Computed values

Within ωB97X-D3(BJ), gaseous LaBr2(NH2) (name: amidodibromolanthanum) is found to have a ZPVE of 0.689 eV, an ω_min (harmonic) of 16 cm^-1 and a highest normal-mode frequency (harmonic) of 3614 cm^-1. gaseous MgCl(OSiMe3) (name: chloro(trimethylsiloxo)magnesium) was studied in ωB97X-D3(BJ), where its ZPVE equals 3.190 eV.